DFT results

At the LAK on r²SCAN geometries level, an In atom (bonded to 6 O at 2.08 to 2.44 Å) in amorphous InGaZnO4 (defect-free, quenched sample 6) (remark: such values missed their lab check, which had only other elements; a learned potential made the glass) shows a quadrupole coupling C_Q of ¹¹⁵In of 172 MHz.
According to HSE06+rVV10 on r²SCAN+rVV10 geometries, a single Mo atom on unsupported pristine trigonal-prismatic (1H) monolayer WSe2 at 4% equibiaxial tensile strain (adsorption configuration, supercell of 81 atoms excluding the adatom) (remark: the spin state depends on the k-mesh) has a highest filled level relative to the vacuum (on the atom's side) of -4.23 eV and a lowest empty level relative to the vacuum (on the atom's side) of -3.89 eV.
According to RPBE, Pd_Ag in metallic silver (Ag) (remark: the same calculation in PBEsol missed its lab check) has a relaxation volume of -3.9 Å³, a slope of the formation energy with tensile biaxial strain in the (111) plane of 21 meV/% and a slope of the formation energy with tensile strain under uniaxial stress along [100] of 3 meV/%.
According to ωB97M-V/SMD//B3LYP-D4, the H2SO4-promoted aqueous-phase hydrolysis of the Si-O linkage in the SiF3-OSi(OH)3 cluster representing SiO2 (3 additional explicit water molecules, 1 M preassociated etchant, associative pathway) (remark: this method missed its lab check) has an electronic energy of the reactant complex relative to the separated reactants of -50.5 kJ/mol, an electronic energy of the first intermediate relative to the separated reactants (adduct) of -50.1 kJ/mol, an electronic energy of the second transition state relative to the separated reactants (2 H transfers) of -22.4 kJ/mol, an electronic energy of the second intermediate relative to the separated reactants (adduct) of -45.1 kJ/mol, an electronic energy of the third transition state relative to the separated reactants (H transfer) of -19.8 kJ/mol and an electronic energy of the third intermediate relative to the separated reactants (adduct) of -25.2 kJ/mol.
According to rev-vdW-DF2, OOH adsorbed on Pt(111) (remark: some starts fell apart, so it may be short-lived) has a net Bader charge on the adsorbate of -0.33 e, a work function change on adsorption (one adsorbate per 1.29 nm²) of -0.12 eV and a highest harmonic wavenumber of the adsorbate of 3441 cm-1.
According to CCSD(T)//ωB97X-D3(BJ), gaseous MoCl2Br (name: bromodichloromolybdenum) (remark: not checked against measurements) has a vertical ionization energy of 8.99 eV, an adiabatic ionization energy of 8.86 eV, a vertical electron affinity of 1.87 eV, an adiabatic electron affinity of 2.58 eV and an anion vertical detachment energy of 3.15 eV.
At the r²SCAN+rVV10 level, the reaction Al* + 3 F* + 2 NMe3(g) → AlF3(NMe3)2(g) at the added Al atom (originally bonded to 5 F) on α-AlF3(01-12) with one extra AlF3 formula unit (A = 1.92 nm² per surface cell) (remark: not checked against measurements) shows an overall reaction energy per atom removed of 0.30 eV.
At the ωB97M-V//ωB97X-D3(BJ) level, the gas-phase dissociation Si(NHMe)⁺ → Si + NHMe⁺ (rearranged) (remark: not checked against measurements) shows a dissociation energy at 0 K of 3.69 eV.
According to ωB97M-V//ωB97X-D3(BJ), the gas-phase fragmentation of MnO2Cl⁺ to Cl⁺ and neutral MnO2 (remark: not checked against measurements; the double hybrid and the other functionals disagree; spin-contaminated) has a dissociation energy at 0 K of 4.91 eV.
According to r²SCAN + one-dimensional multiphonon theory with HSE06 coupling, Ge_N in gallium mononitride (GaN) (total spin moment of 2 μB in the +1 charge state and 1 μB in the 0 charge state) (remark: from an extrapolated curve; other routes probably dominate; depends on where the coupling is taken; such values missed their lab check badly, and real capture can be far faster) has a direct multiphonon capture cross-section at 300 K (electron capture at charge +1) of 2.7e-21 cm².
At the PBEsol ΔSCF on r²SCAN+rVV10 geometries level, a C atom (in C3H9Si; bonded to 3 H and Si, and to Si of the surface) of the adsorbed product of the step SiMe3(NMe2) → SiMe3* + NMe2* on bare (0001) face of beta-Si3N4 (adsorbed at a surface density of 0.67 × 10¹⁴ per cm²) (remark: not checked against measurements; the surface is metastable, as it has a lower form; the product may have lower forms) shows a core-level C 1s binding-energy shift (relative to C bonded to 3 H and Si in gaseous SiMe3(NMe2)) of 0.67 eV.
According to r²SCAN+rVV10, the reaction Hf(MeCp)2Me(OMe) → C14H19HfO* + H* (by C-H scission; Hf(MeCp)2Me(OMe) = methoxo(methyl)bis(methylcyclopentadienyl)hafnium) at a full inhibitor layer of pyridine (bound by pyridine → pyridine*; 2.5 per nm²) on Ru(0001) (clean surface) (slab cell with a surface area of 1.57 nm²) (remark: not checked against measurements; the inhibitors move aside, over an unknown barrier) has a transition-state energy (relative to the separated reactants) of 0.39 eV, an activation barrier (from the adsorbed state) of 1.30 eV, a shift of the transition-state energy by the inhibitor (inhibited less uninhibited surface, each at its best site) of 2.71 eV and a reaction energy (from the separated reactants to the adsorbed products) of -0.98 eV.